Relaxed structures from a DFT study of the ligand transfer F* + Al(C2H5)3 → C2H5* + AlF(C2H5)2, which hands C2H5 to a top Si atom (originally bonded to 3 O and 1 F) on α-cristobalite SiO2(101) with 4.9 F per nm²

They can include metastable forms and reference structures, such as a clean host or a free molecule. Learned potentials proposed many of the starting structures, and made any amorphous part.

A slab (AlC6F8H23O56Si32), relaxed in r2SCAN+rVV10 with the first 40 atoms held:
126
Lattice="12.8567 0 0 -2.0524 12.6918 0 0 0 25" pbc="T T F"
H 7.08 2.814 6
H 3.353 5.987 6
H -0.375 9.16 6
H 8.755 12.333 6
H 1.73 0.184 6.474
H 10.859 3.357 6.474
H 7.132 6.53 6.474
H 3.405 9.703 6.474
O 5.86 1.102 7.332
O 2.133 4.275 7.332
O 11.262 7.448 7.332
O 7.535 10.621 7.332
Si 6.589 2.542 7.355
Si 2.862 5.715 7.355
Si -0.866 8.888 7.355
Si 8.264 12.061 7.355
Si 2.254 0.295 7.843
O 9.267 0.518 7.774
Si 11.383 3.467 7.843
O 5.539 3.691 7.774
Si 7.656 6.64 7.843
O 1.812 6.864 7.774
Si 3.929 9.813 7.843
O 10.941 10.037 7.774
O 0 2.816 7.898
O 9.129 5.989 7.898
O 5.402 9.162 7.898
O 1.675 12.335 7.898
Si 5.232 0.017 8.345
O 2.383 1.84 8.29
Si 1.505 3.19 8.345
O 11.512 5.013 8.29
Si 10.634 6.363 8.345
O 7.785 8.186 8.29
Si 6.907 9.536 8.345
O 4.058 11.358 8.29
O 7.806 2.577 8.414
O 4.078 5.75 8.414
O 0.351 8.923 8.414
O 9.481 12.096 8.414
Si 9.104 1.718 8.846
Si 5.378 4.894 8.842
Si 1.649 8.064 8.847
Si 10.778 11.237 8.845
O 10.408 2.673 8.865
O 6.681 5.847 8.865
O 2.953 9.02 8.865
O -0.775 12.193 8.865
O 5.256 0.645 9.837
O 1.533 3.819 9.833
O 10.665 6.985 9.836
O 6.937 10.163 9.834
O 8.901 1.125 10.331
O 5.177 4.302 10.327
O 1.451 7.471 10.333
O 10.579 10.638 10.329
Si 4.717 0.328 11.324
O 0.237 2.082 11.29
Si 0.969 3.52 11.314
O 9.402 5.249 11.323
Si 10.123 6.695 11.329
O 5.664 8.417 11.296
Si 6.387 9.863 11.321
O 1.929 11.584 11.292
O 9.068 7.841 11.747
O 5.326 11.001 11.745
Si 9.512 1.253 11.824
O 3.65 1.46 11.77
Si 5.803 4.442 11.811
O -0.068 4.67 11.75
Si 2.064 7.606 11.826
Si -1.668 10.779 11.82
O 10.986 0.596 11.878
O 7.272 3.785 11.865
O 3.538 6.954 11.879
O -0.197 10.119 11.884
O -1.522 12.333 12.24
Si 12.491 0.974 12.295
O 9.653 2.8 12.266
Si 8.775 4.145 12.316
O 5.928 5.983 12.264
Si 5.044 7.326 12.308
O 2.2 9.155 12.262
Si 1.311 10.491 12.303
O 5.926 0.369 12.387
O 2.192 3.537 12.371
O 11.34 6.741 12.386
O 7.603 9.904 12.38
O 8.541 0.449 12.819
Si 3.512 2.718 12.76
O 4.82 3.631 12.796
Si -0.22 5.885 12.808
O 1.085 6.819 12.829
Si 8.905 9.056 12.8
O 10.207 10 12.827
Si 5.179 12.212 12.807
F 12.538 1.563 13.752
F 8.795 4.729 13.774
F 5.088 7.93 13.757
F 1.346 11.096 13.754
F 3.318 2.18 14.249
H 3.003 5.185 14.215
F -0.43 5.303 14.246
F 8.698 8.48 14.241
F 4.975 11.624 14.242
H 6.678 2.358 14.299
H 5.237 4.887 15.342
C 3.156 5.477 15.258
H 3.326 6.559 15.255
H 7.812 1.545 15.376
C 6.939 2.205 15.352
H 7.264 3.177 15.732
H 5.473 0.661 15.764
H 2.205 5.303 15.766
H 0.989 2.891 15.887
C 4.313 4.704 15.905
C 5.752 1.65 16.15
Al 4.128 2.765 16.254
H 2.444 0.991 16.842
C 1.226 2.781 16.949
H 4.513 5.146 16.893
H 6.08 1.447 17.179
C 2.55 2.035 17.168
H 0.374 2.273 17.412
H 1.262 3.789 17.368
H 2.752 1.961 18.245

A slab (AlC6F8H23O56Si32), relaxed in r2SCAN+rVV10 with the first 40 atoms held:
126
Lattice="12.8567 0 0 -2.0524 12.6918 0 0 0 25" pbc="T T F"
H 7.08 2.814 6
H 3.353 5.987 6
H -0.375 9.16 6
H 8.755 12.333 6
H 1.73 0.184 6.474
H 10.859 3.357 6.474
H 7.132 6.53 6.474
H 3.405 9.703 6.474
O 5.86 1.102 7.332
O 2.133 4.275 7.332
O 11.262 7.448 7.332
O 7.535 10.621 7.332
Si 6.589 2.542 7.355
Si 2.862 5.715 7.355
Si -0.866 8.888 7.355
Si 8.264 12.061 7.355
Si 2.254 0.295 7.843
O 9.267 0.518 7.774
Si 11.383 3.467 7.843
O 5.539 3.691 7.774
Si 7.656 6.64 7.843
O 1.812 6.864 7.774
Si 3.929 9.813 7.843
O 10.941 10.037 7.774
O 0 2.816 7.898
O 9.129 5.989 7.898
O 5.402 9.162 7.898
O 1.675 12.335 7.898
Si 5.232 0.017 8.345
O 2.383 1.84 8.29
Si 1.505 3.19 8.345
O 11.512 5.013 8.29
Si 10.634 6.363 8.345
O 7.785 8.186 8.29
Si 6.907 9.536 8.345
O 4.058 11.358 8.29
O 7.806 2.577 8.414
O 4.078 5.75 8.414
O 0.351 8.923 8.414
O 9.481 12.096 8.414
Si 9.104 1.718 8.847
Si 5.378 4.894 8.841
Si 1.649 8.064 8.848
Si 10.778 11.237 8.845
O 10.408 2.673 8.865
O 6.682 5.848 8.865
O 2.952 9.02 8.865
O -0.774 12.192 8.865
O 5.267 0.644 9.834
O 1.531 3.811 9.839
O 10.658 6.986 9.835
O 6.934 10.172 9.831
O 8.901 1.126 10.333
O 5.179 4.304 10.327
O 1.451 7.47 10.334
O 10.574 10.642 10.329
Si 4.696 0.341 11.31
O 0.192 2.099 11.289
Si 0.944 3.528 11.315
O 9.36 5.275 11.325
Si 10.101 6.712 11.324
O 5.635 8.44 11.278
Si 6.37 9.881 11.314
O 1.898 11.601 11.279
O 3.635 1.494 11.712
O -0.083 4.694 11.731
O 9.056 7.871 11.73
O 5.32 11.033 11.734
Si 9.49 1.274 11.833
Si 5.78 4.458 11.82
Si 2.051 7.616 11.831
Si -1.686 10.795 11.825
O 10.957 0.605 11.921
O 7.244 3.792 11.908
O 3.525 6.969 11.905
O -0.217 10.132 11.902
O -1.539 12.352 12.235
Si 12.47 0.989 12.307
O 9.639 2.826 12.253
Si 8.754 4.165 12.326
O 5.916 6.005 12.255
Si 5.036 7.351 12.307
O 2.183 9.17 12.251
Si 1.296 10.506 12.3
O 5.886 0.379 12.394
O 2.147 3.529 12.398
O 11.317 6.756 12.383
O 7.575 9.913 12.385
Si 3.483 2.717 12.742
O 8.493 0.501 12.83
O 4.766 3.665 12.79
Si -0.242 5.899 12.799
O 1.066 6.832 12.832
Si 8.886 9.072 12.797
O 10.18 10.027 12.83
Si 5.151 12.234 12.803
F 5.115 7.979 13.744
F 1.353 11.114 13.748
F 12.545 1.579 13.762
F 8.801 4.744 13.785
F 3.325 2.088 14.201
F -0.464 5.305 14.229
F 8.686 8.481 14.232
F 4.95 11.646 14.238
H 4.136 5.467 14.459
H 6.236 2.339 14.568
H 1.896 4.5 15.212
H 6.314 3.925 15.321
H 3.161 6.678 15.288
C 3.676 5.72 15.418
C 6.379 2.852 15.525
H 7.407 2.649 15.843
C 2.744 4.605 15.903
H 0.665 12.416 15.884
H 4.5 5.894 16.114
Al 3.428 2.794 16.294
H 1.155 1.687 16.388
C 5.343 2.398 16.563
H 5.446 1.317 16.722
H 2.264 4.929 16.838
C 2.469 0.041 16.901
C 2.082 1.524 16.954
H -0.382 12.074 17.256
H 5.607 2.84 17.535
H 1.297 12.526 17.515
H 1.818 1.795 17.986

A slab (AlC6F8H23O56Si32), relaxed in r2SCAN+rVV10 with the first 40 atoms held:
126
Lattice="12.8567 0 0 -2.0524 12.6918 0 0 0 25" pbc="T T F"
H 7.08 2.814 6
H 3.353 5.987 6
H -0.375 9.16 6
H 8.755 12.333 6
H 1.73 0.184 6.474
H 10.859 3.357 6.474
H 7.132 6.53 6.474
H 3.405 9.703 6.474
O 5.86 1.102 7.332
O 2.133 4.275 7.332
O 11.262 7.448 7.332
O 7.535 10.621 7.332
Si 6.589 2.542 7.355
Si 2.862 5.715 7.355
Si -0.866 8.888 7.355
Si 8.264 12.061 7.355
Si 2.254 0.295 7.843
O 9.267 0.518 7.774
Si 11.383 3.467 7.843
O 5.539 3.691 7.774
Si 7.656 6.64 7.843
O 1.812 6.864 7.774
Si 3.929 9.813 7.843
O 10.941 10.037 7.774
O 0 2.816 7.898
O 9.129 5.989 7.898
O 5.402 9.162 7.898
O 1.675 12.335 7.898
Si 5.232 0.017 8.345
O 2.383 1.84 8.29
Si 1.505 3.19 8.345
O 11.512 5.013 8.29
Si 10.634 6.363 8.345
O 7.785 8.186 8.29
Si 6.907 9.536 8.345
O 4.058 11.358 8.29
O 7.806 2.577 8.414
O 4.078 5.75 8.414
O 0.351 8.923 8.414
O 9.481 12.096 8.414
Si 9.104 1.718 8.848
Si 5.379 4.895 8.838
Si 1.649 8.065 8.847
Si 10.778 11.237 8.845
O 10.408 2.673 8.865
O 6.682 5.849 8.865
O 2.953 9.02 8.865
O -0.775 12.193 8.865
O 5.247 0.646 9.838
O 1.532 3.814 9.837
O 10.66 6.983 9.837
O 6.946 10.159 9.833
O 8.9 1.128 10.335
O 5.183 4.3 10.32
O 1.45 7.471 10.332
O 10.577 10.64 10.329
Si 4.698 0.335 11.323
O 0.199 2.094 11.282
Si 0.948 3.524 11.312
O 9.367 5.269 11.326
Si 10.105 6.707 11.327
O 5.628 8.448 11.302
Si 6.377 9.88 11.317
O 1.896 11.597 11.286
O -0.08 4.687 11.735
O 9.061 7.866 11.735
O 5.337 11.045 11.708
Si 9.494 1.269 11.834
O 3.644 1.478 11.774
Si 5.793 4.46 11.807
Si 2.053 7.613 11.827
Si -1.681 10.791 11.824
O 10.962 0.6 11.91
O 7.253 3.787 11.895
O 3.524 6.955 11.896
O -0.213 10.125 11.906
O 5.932 6.008 12.236
O -1.535 12.347 12.233
Si 12.474 0.985 12.299
O 9.647 2.821 12.256
Si 8.76 4.159 12.325
Si 5.032 7.34 12.31
O 2.19 9.165 12.253
Si 1.299 10.5 12.306
O 5.899 0.359 12.393
O 2.154 3.525 12.389
O 11.319 6.746 12.39
O 7.581 9.91 12.39
O 8.506 0.494 12.838
Si 3.496 2.736 12.763
O 4.78 3.681 12.782
Si -0.236 5.893 12.802
O 1.066 6.833 12.827
Si 8.891 9.07 12.799
O 10.186 10.024 12.831
Si 5.167 12.224 12.802
F 12.545 1.577 13.754
F 8.791 4.737 13.785
F 5.082 7.923 13.767
F 1.353 11.103 13.757
F -0.439 5.302 14.236
F 8.695 8.483 14.237
F 4.983 11.574 14.214
F 3.351 2.22 14.268
H 2.982 5.168 14.318
H 6.401 2.147 14.359
H 5.347 5.142 15.195
C 6.254 1.935 15.427
C 3.201 5.412 15.363
H 3.201 6.505 15.43
H 6.136 0.849 15.504
H 8.424 1.887 15.82
C 4.524 4.791 15.832
H 2.35 5.055 15.949
Al 4.602 2.828 16.037
H 7.675 3.451 16.122
C 7.515 2.372 16.192
H 4.76 5.197 16.826
H 3.207 0.913 16.969
C 3.421 1.93 17.322
H 7.445 2.131 17.256
H 2.447 2.429 17.381
H 5.001 1.325 18.716
C 4.043 1.854 18.728
H 4.235 2.849 19.14
H 3.402 1.333 19.445

A slab (C2F7H13O56Si32), relaxed in r2SCAN+rVV10 with the first 40 atoms held:
110
Lattice="12.8567 0 0 -2.0524 12.6918 0 0 0 25" pbc="T T F"
H 7.08 2.814 6
H 3.353 5.987 6
H -0.375 9.16 6
H 8.755 12.333 6
H 1.73 0.184 6.474
H 10.859 3.357 6.474
H 7.132 6.53 6.474
H 3.405 9.703 6.474
O 5.86 1.102 7.332
O 2.133 4.275 7.332
O 11.262 7.448 7.332
O 7.535 10.621 7.332
Si 6.589 2.542 7.355
Si 2.862 5.715 7.355
Si -0.866 8.888 7.355
Si 8.264 12.061 7.355
Si 2.254 0.295 7.843
O 9.267 0.518 7.774
Si 11.383 3.467 7.843
O 5.539 3.691 7.774
Si 7.656 6.64 7.843
O 1.812 6.864 7.774
Si 3.929 9.813 7.843
O 10.941 10.037 7.774
O 0 2.816 7.898
O 9.129 5.989 7.898
O 5.402 9.162 7.898
O 1.675 12.335 7.898
Si 5.232 0.017 8.345
O 2.383 1.84 8.29
Si 1.505 3.19 8.345
O 11.512 5.013 8.29
Si 10.634 6.363 8.345
O 7.785 8.186 8.29
Si 6.907 9.536 8.345
O 4.058 11.358 8.29
O 7.806 2.577 8.414
O 4.078 5.75 8.414
O 0.351 8.923 8.414
O 9.481 12.096 8.414
Si 9.104 1.719 8.845
Si 5.375 4.89 8.848
Si 1.65 8.065 8.845
Si 10.779 11.238 8.844
O 10.407 2.674 8.865
O 6.679 5.847 8.864
O 2.953 9.02 8.866
O -0.774 12.192 8.866
O 5.266 0.648 9.831
O 1.538 3.824 9.829
O 10.665 6.989 9.836
O 6.936 10.163 9.834
O 8.909 1.124 10.331
O 5.171 4.295 10.33
O 1.447 7.476 10.332
O 10.573 10.648 10.331
Si 4.699 0.39 11.32
O 0.236 2.118 11.31
Si 0.993 3.55 11.321
O 9.345 5.29 11.317
Si 10.104 6.717 11.323
O 5.639 8.459 11.328
Si 6.382 9.893 11.324
O 1.914 11.637 11.315
O 3.66 1.542 11.73
O -0.062 4.709 11.718
O 9.069 7.885 11.73
O 5.339 11.053 11.734
Si 9.51 1.287 11.823
Si 5.763 4.441 11.828
Si 2.054 7.631 11.823
Si -1.671 10.803 11.818
O 10.983 0.63 11.907
O 7.24 3.784 11.896
O 3.523 6.971 11.898
O -0.201 10.143 11.885
O 9.649 2.842 12.235
O 5.923 6.001 12.232
O 2.199 9.186 12.24
O -1.523 12.358 12.236
Si 12.496 1.004 12.302
Si 8.745 4.17 12.306
Si 5.035 7.335 12.312
Si 1.308 10.521 12.3
O 5.916 0.416 12.385
O 2.192 3.588 12.388
O 11.312 6.744 12.393
O 7.597 9.936 12.385
O 8.524 0.514 12.834
O 4.784 3.682 12.846
Si -0.228 5.904 12.787
O 1.063 6.863 12.833
Si 8.904 9.088 12.794
O 10.204 10.034 12.836
Si 5.17 12.262 12.79
Si 3.479 2.707 12.868
F 12.558 1.567 13.773
F 8.788 4.735 13.774
F 5.077 7.895 13.782
F 1.337 11.092 13.768
F -0.419 5.305 14.225
F 8.698 8.499 14.231
F 4.96 11.679 14.231
H 2.473 1.224 14.489
C 3.217 2.026 14.55
H 4.148 1.544 14.872
H 1.811 3.52 15.287
C 2.774 3.088 15.566
H 3.497 3.902 15.636
H 2.666 2.655 16.561

A slab (AlC6F8H23O56Si32), relaxed in r2SCAN+rVV10 with the first 40 atoms held:
126
Lattice="12.8567 0 0 -2.0524 12.6918 0 0 0 25" pbc="T T F"
H 7.08 2.814 6
H 3.353 5.987 6
H -0.375 9.16 6
H 8.755 12.333 6
H 1.73 0.184 6.474
H 10.859 3.357 6.474
H 7.132 6.53 6.474
H 3.405 9.703 6.474
O 5.86 1.102 7.332
O 2.133 4.275 7.332
O 11.262 7.448 7.332
O 7.535 10.621 7.332
Si 6.589 2.542 7.355
Si 2.862 5.715 7.355
Si -0.866 8.888 7.355
Si 8.264 12.061 7.355
Si 2.254 0.295 7.843
O 9.267 0.518 7.774
Si 11.383 3.467 7.843
O 5.539 3.691 7.774
Si 7.656 6.64 7.843
O 1.812 6.864 7.774
Si 3.929 9.813 7.843
O 10.941 10.037 7.774
O 0 2.816 7.898
O 9.129 5.989 7.898
O 5.402 9.162 7.898
O 1.675 12.335 7.898
Si 5.232 0.017 8.345
O 2.383 1.84 8.29
Si 1.505 3.19 8.345
O 11.512 5.013 8.29
Si 10.634 6.363 8.345
O 7.785 8.186 8.29
Si 6.907 9.536 8.345
O 4.058 11.358 8.29
O 7.806 2.577 8.414
O 4.078 5.75 8.414
O 0.351 8.923 8.414
O 9.481 12.096 8.414
Si 9.104 1.718 8.846
Si 5.376 4.89 8.847
Si 1.65 8.063 8.846
Si 10.776 11.238 8.84
O 10.407 2.674 8.866
O 6.679 5.847 8.864
O 2.951 9.023 8.866
O -0.772 12.188 8.867
O 5.247 0.639 9.837
O 1.54 3.835 9.825
O 10.666 6.992 9.833
O 6.95 10.173 9.831
O 8.914 1.12 10.333
O 5.18 4.284 10.327
O 1.461 7.47 10.333
O 10.549 10.644 10.32
Si 4.755 0.37 11.348
O 0.316 2.074 11.29
Si 1.028 3.528 11.326
O 9.425 5.257 11.336
Si 10.162 6.695 11.337
O 5.734 8.418 11.315
Si 6.442 9.868 11.33
O 2.02 11.592 11.397
O -0.162 10.145 11.747
O 11.036 0.611 11.845
Si 9.558 1.259 11.811
O 3.692 1.476 11.814
O 7.293 3.758 11.839
Si 5.811 4.407 11.812
O -0.06 4.632 11.775
O 3.596 6.962 11.833
Si 2.104 7.569 11.814
O 9.112 7.835 11.785
Si -1.646 10.78 11.785
O 5.376 10.996 11.777
O 9.688 2.805 12.25
O 5.976 5.961 12.233
O -1.48 12.326 12.224
O 6.02 0.428 12.349
Si 12.542 0.975 12.275
Si 8.787 4.138 12.3
Si 5.1 7.304 12.288
O 2.214 9.123 12.268
Si 1.32 10.443 12.259
O 2.253 3.574 12.364
O 11.403 6.742 12.362
O 7.671 9.924 12.373
O 8.614 0.452 12.837
O 4.854 3.631 12.839
Si -0.178 5.871 12.811
O 1.184 6.721 12.812
Si 8.963 9.068 12.815
O 10.271 10.001 12.827
Si 5.236 12.238 12.796
Si 3.521 2.698 12.894
F 12.575 1.54 13.746
F 8.78 4.692 13.772
F 5.123 7.866 13.757
F 1.256 11.016 13.777
F 4.977 11.697 14.247
F -0.408 5.318 14.259
F 8.741 8.531 14.269
F -0.077 8.827 14.337
H 2.333 1.48 14.608
C 3.234 2.104 14.607
H 4.622 0.417 14.721
H -1.39 11.89 14.852
H 3.361 9.534 14.955
C 4.414 1.355 15.238
H 5.328 1.952 15.212
H 2.976 2.983 15.209
H 2.608 8.024 15.444
Al 0.287 10.069 15.418
C 2.971 8.987 15.816
C -1.168 11.326 15.766
H 10.776 10.744 15.952
H 4.21 1.112 16.282
H 3.826 8.782 16.466
C 1.859 9.771 16.529
H 2.013 0.226 16.759
H 2.248 10.732 16.886
C -0.928 12.303 16.926
H 0.285 0.295 17.074
H 1.558 9.239 17.441
H -0.768 11.775 17.869

A slab (AlC6F8H23O56Si32), relaxed in r2SCAN+rVV10 with the first 40 atoms held:
126
Lattice="12.8567 0 0 -2.0524 12.6918 0 0 0 25" pbc="T T F"
H 7.08 2.814 6
H 3.353 5.987 6
H -0.375 9.16 6
H 8.755 12.333 6
H 1.73 0.184 6.474
H 10.859 3.357 6.474
H 7.132 6.53 6.474
H 3.405 9.703 6.474
O 5.86 1.102 7.332
O 2.133 4.275 7.332
O 11.262 7.448 7.332
O 7.535 10.621 7.332
Si 6.589 2.542 7.355
Si 2.862 5.715 7.355
Si -0.866 8.888 7.355
Si 8.264 12.061 7.355
Si 2.254 0.295 7.843
O 9.267 0.518 7.774
Si 11.383 3.467 7.843
O 5.539 3.691 7.774
Si 7.656 6.64 7.843
O 1.812 6.864 7.774
Si 3.929 9.813 7.843
O 10.941 10.037 7.774
O 0 2.816 7.898
O 9.129 5.989 7.898
O 5.402 9.162 7.898
O 1.675 12.335 7.898
Si 5.232 0.017 8.345
O 2.383 1.84 8.29
Si 1.505 3.19 8.345
O 11.512 5.013 8.29
Si 10.634 6.363 8.345
O 7.785 8.186 8.29
Si 6.907 9.536 8.345
O 4.058 11.358 8.29
O 7.806 2.577 8.414
O 4.078 5.75 8.414
O 0.351 8.923 8.414
O 9.481 12.096 8.414
Si 9.104 1.719 8.846
Si 5.376 4.891 8.848
Si 1.649 8.064 8.841
Si 10.78 11.237 8.846
O 10.407 2.675 8.865
O 6.679 5.848 8.864
O 2.951 9.022 8.868
O -0.772 12.191 8.865
O 5.246 0.632 9.84
O 1.547 3.844 9.815
O 10.658 6.993 9.834
O 6.933 10.166 9.834
O 8.907 1.13 10.335
O 5.176 4.299 10.331
O 1.437 7.466 10.324
O 10.6 10.634 10.332
Si 4.697 0.431 11.343
O 0.214 2.157 11.28
Si 0.976 3.582 11.299
O 9.318 5.329 11.335
Si 10.094 6.747 11.325
O 5.604 8.494 11.333
Si 6.367 9.917 11.324
O 1.908 11.675 11.414
O 3.663 1.59 11.734
O -0.083 4.746 11.665
O 9.079 7.934 11.724
O 5.334 11.094 11.717
Si 9.513 1.31 11.826
Si 5.759 4.466 11.832
Si 2.049 7.605 11.811
Si -1.682 10.845 11.831
O 10.983 0.655 11.914
O 7.23 3.8 11.919
O 3.521 6.958 11.884
O -0.211 10.173 11.956
O 9.646 2.87 12.221
O 5.935 6.031 12.214
O 2.197 9.17 12.213
O -1.514 12.409 12.166
Si 12.499 1.043 12.291
Si 8.737 4.193 12.318
Si 5.025 7.349 12.306
Si 1.313 10.497 12.307
O 5.925 0.463 12.392
O 2.169 3.633 12.37
O 11.307 6.771 12.39
O 7.572 9.953 12.395
O 8.528 0.541 12.843
O 4.76 3.736 12.849
Si -0.244 5.909 12.769
O 1.062 6.85 12.831
Si 8.896 9.127 12.798
O 10.173 10.101 12.842
Si 5.174 12.294 12.786
Si 3.454 2.76 12.869
F 12.574 1.622 13.75
F 8.792 4.742 13.791
F 5.042 7.898 13.781
F 1.424 10.969 13.852
F -0.443 5.258 14.181
F 8.697 8.524 14.231
H -0.502 8.611 14.245
F 4.949 11.69 14.218
H 2.422 1.303 14.506
C 3.175 2.098 14.549
H 4.101 1.619 14.881
F -0.766 11.938 15.005
H 1.794 3.633 15.255
C -0.441 8.884 15.305
C 2.743 3.181 15.549
H 3.486 3.978 15.624
H 11.372 8.86 15.645
Al 0.225 10.706 15.566
H 1.396 7.751 15.682
H 2.909 12.472 16.025
H -0.065 6.844 16.051
C 0.381 7.84 16.081
H 2.611 2.758 16.545
H 2.239 10.21 16.949
C 2.324 12.372 16.943
H 3.711 0.544 17
C 1.539 11.056 16.963
H 0.484 8.116 17.134
H 3.027 12.448 17.776
H 1.021 10.956 17.927
